According to r²SCAN-D4//ωB97X-D3(BJ), the reaction ScH2(OH)(g) → ScH2(g) + OH(g) (remark: not checked against measurements) has a bond cleavage energy at 0 K of 5.49 eV.

At the ωB97M-V//ωB97X-D3(BJ) level, the gas-phase dissociation Zr(iPr)Cl3 → Zr(iPr)Cl2 + Cl (remark: not checked against measurements) shows a bond cleavage energy at 0 K of 5.03 eV.

According to RPBE//rev-vdW-DF2, the surface reaction MoF5* + SiH3* ⟶ MoF4* + SiH3F* on the Si-terminated Mo3Si(110) slab (remark: this method puts whole depositions too far uphill; a bond is so stretched that an adsorbate may be little more than its pieces) has an energy of reaction with all species adsorbed separately of -1.26 eV.

At the DFT-HSE06 level, Cr on Al's site in MgAl2O4 spinel (Fd-3m) (remark: this method missed its lab check on levels) shows an emission linewidth at room temperature for electron capture by the +1 charge state of 0.76 eV.